Simulation summary

1. Pt5Ca (P6/mmm, #191), at the r2SCAN equilibrium geometry: PBEsol + Boltzmann transport with a constant mean free path (remark: the same calculation in r2SCAN missed its lab check; the mean Hall coefficient's sign depends on the scattering that is assumed) weak-field ordinary Hall coefficient at 295 K with the magnetic field along the a axis -2.02 ×10⁻¹⁰ m³/C, weak-field ordinary Hall constant at 295 K for a c-axis field (positive if hole-like) -0.649 ×10⁻¹⁰ m³/C, ordinary RH at 295 K (low-field limit, directional average, negative if electron-like) -1.56 ×10⁻¹⁰ m³/C
2. AlB2-type yttrium disilicide, at the r2SCAN equilibrium geometry: PBEsol + Boltzmann transport with a constant mean free path (remark: the same calculation in r2SCAN missed its lab check; the lattice has imaginary phonons at 295 K in one or more functionals; the mean Hall coefficient's sign depends on the scattering that is assumed) weak-field ordinary Hall coefficient at 295 K with the magnetic field along the a axis -0.313 ×10⁻¹⁰ m³/C, weak-field ordinary Hall constant at 295 K for a c-axis field (positive if hole-like) 0.692 ×10⁻¹⁰ m³/C, ordinary RH at 295 K (low-field limit, directional average, negative if electron-like) 0.022 ×10⁻¹⁰ m³/C
3. Ga2RuLi (Fm-3m, #225), at the r2SCAN equilibrium geometry: r2SCAN + Boltzmann transport with a constant mean free path (remark: this method missed its lab check; the mean Hall coefficient's sign depends on the scattering that is assumed) low-field ordinary Hall constant at 295 K (positive if hole-like) -0.512 ×10⁻¹⁰ m³/C
4. ZrNiSb (Pnma), r2SCAN structure, axes b < a < c: r2SCAN + spin-orbit coupling + Boltzmann transport with a constant relaxation time (remark: the same calculation in r2SCAN missed its lab check on Hall coefficients for a constant mean free path) weak-field ordinary Hall coefficient at 295 K with the magnetic field along the a axis 6.56 ×10⁻¹⁰ m³/C, weak-field ordinary Hall coefficient at 295 K with the magnetic field along the b axis 2.87 ×10⁻¹⁰ m³/C, weak-field ordinary Hall constant at 295 K for a c-axis field (positive if hole-like) 3.71 ×10⁻¹⁰ m³/C, ordinary RH at 295 K (low-field limit, directional average, negative if electron-like) 4.38 ×10⁻¹⁰ m³/C
5. NaTl-type LiCd (Fd-3m), r2SCAN structure: LAK + Boltzmann transport with a constant relaxation time (remark: the same calculation in r2SCAN missed its lab check on Hall coefficients for a constant mean free path) low-field ordinary Hall constant at 295 K (positive if hole-like) 0.977 ×10⁻¹⁰ m³/C
6. SnPtSr (Pnma, #62), r²SCAN geometry, b < a < c setting: PBEsol + Boltzmann transport with a constant mean free path (remark: the same calculation in r2SCAN missed its lab check; the mean Hall coefficient's sign depends on the scattering that is assumed) weak-field ordinary Hall coefficient at 295 K with the magnetic field along the a axis 2.05 ×10⁻¹⁰ m³/C, weak-field ordinary Hall coefficient at 295 K with the magnetic field along the b axis -2.40 ×10⁻¹⁰ m³/C, weak-field ordinary Hall constant at 295 K for a c-axis field (positive if hole-like) -0.169 ×10⁻¹⁰ m³/C, ordinary RH at 295 K (low-field limit, directional average, negative if electron-like) -0.174 ×10⁻¹⁰ m³/C
7. LaRu2P2 (I4/mmm), r2SCAN structure: r2SCAN + Boltzmann transport with a constant mean free path (remark: this method missed its lab check; the bands' parts of the mean Hall coefficient nearly cancel, so unequal scattering could change even its sign) weak-field ordinary Hall coefficient at 295 K with the magnetic field along the a axis 1.25 ×10⁻¹⁰ m³/C, weak-field ordinary Hall constant at 295 K for a c-axis field (positive if hole-like) -3.41 ×10⁻¹⁰ m³/C, ordinary RH at 295 K (low-field limit, directional average, negative if electron-like) -0.304 ×10⁻¹⁰ m³/C
8. ZnPd5P (P4/mmm, #123), at the r2SCAN equilibrium geometry: HSE06 + Boltzmann transport with a constant relaxation time (remark: the same calculation in r2SCAN missed its lab check on Hall coefficients for a constant mean free path) weak-field ordinary Hall coefficient at 295 K with the magnetic field along the a axis 1.66 ×10⁻¹⁰ m³/C, weak-field ordinary Hall constant at 295 K for a c-axis field (positive if hole-like) -2.17 ×10⁻¹⁰ m³/C, ordinary RH at 295 K (low-field limit, directional average, negative if electron-like) 0.379 ×10⁻¹⁰ m³/C